Calculated properties

Calculations on RbBaPdS7 [Cm] with r2SCAN+rVV10 yield a density of 3.60 g/cm³, an energy above competing phases of 44 meV/atom and a cohesive energy of 3.75 eV/atom.
Calculations on Cs2AgCrCl6 [R-3m] with r2SCAN+U yield a density of 3.78 g/cm³ and an energy above competing phases of -11 meV/atom.
With rev-vdW-DF2, we obtain for WTeS [R3m] a volume of 21.6 Å³/atom.
With r²SCAN, we obtain for intermetallic CeNi₅Sn₃ [Cmcm] a formation energy of -0.27 eV/atom.
Calculations on the silver lead fluoride AgPbF₆ [P-1] with HSE yield a formation energy of -1.65 eV/atom.
With r²SCAN, we obtain for the lithium iron germanide LiFeGe [Pmmn] a formation energy of -0.15 eV/atom.
With r2SCAN+D4, we obtain for As₄O₃S₃ [R-3] a density of 3.30 g/cm³ and an energy above competing phases of 87 meV/atom.
Calculations on the cesium silver mercury fluoride Cs₂AgHgF₆ [I4/mmm] with r2SCAN+rVV10 yield a volume of 18.4 Å³/atom.
Calculations on the lithium copper iron oxide LiCu₉Fe₁₀O₂₀ [P2/m] with r2SCAN+U (remark: the magnetic order is undecided) yield a net magnetic moment of 0.00 μB/atom.
With HSE, we obtain for lithium orthotitanate [Cmcm] a computed least direct gap of 6.62 eV, a density of 2.62 g/cm³ and an energy above competing phases of -13 meV/atom.
Calculations on the barium manganese oxide Ba₇Mn₂O₉ [P-1] with r2SCAN+U yield a largest atomic moment of 4.16 μB, a magnetisation of 0.00 T and a lead of parallel spins over the best other order of -10.8 meV per magnetic atom.
With r2SCAN+rVV10, we obtain for the cesium sodium platinum arsenide CsNaPtAs₂ [Cmcm] a density of 6.25 g/cm³ and a cohesive energy of 3.43 eV/atom.
With r2SCAN+D4, we obtain for Si₂H₆Cl [P1] a net magnetic moment of 0.00 μB/atom.
Calculations on the cesium neodymium bismuth oxide Cs₂NdBiO₅ [Imma] with r²SCAN (remark: 4f moments left out; the magnetic order is undecided) yield a net magnetic moment of 0.09 μB/atom.
With r2SCAN+D4, we obtain for P₂H₉Cl₇ [P1] a net magnetic moment of 0.00 μB/atom.
Calculations on the cesium thallium molybdenum fluoride Cs₂TlMoF₆ [Fm-3m] with r²SCAN yield a shear modulus of 13 GPa and a Young's modulus of 36 GPa.
Calculations on BaSbBr [Pnma] with vdW-DF3-opt2 yield a density of 5.41 g/cm³ and an energy above competing phases of 81 meV/atom.
With r2SCAN+rVV10, we obtain for silver bismuth telluride [R3m] a formation energy of -0.17 eV/atom.
With r²SCAN, we obtain for Cs2Pb2O5 [C2/m] (remark: the crystal is unstable) an energy to give off O2 of -1.62 eV per molecule.
Calculations on Rb2Ba(O2)2 [I-42d] with r²SCAN yield a density of 4.11 g/cm³, an energy above competing phases of 9 meV/atom and a cohesive energy of 3.66 eV/atom.
With r2SCAN+rVV10, we obtain for iron(III) niobate [I-4m2] a largest atomic moment of 3.81 μB, a magnetisation of 0.00 T and a lead of parallel spins over the best other order of -267 meV per magnetic atom.
Calculations on cubic rubidium antimonide with r²SCAN yield a net magnetic moment of 0.00 μB/atom.
With GGA-PBE, we obtain for intermetallic LiBaBi [P6₃/mmc] a density of 5.79 g/cm³ and a cohesive energy of 2.87 eV/atom.
With r2SCAN+U, we obtain for NaMnB₂O₅ [C2/c] a lead of parallel spins over the best other order of 0.6 meV per magnetic atom.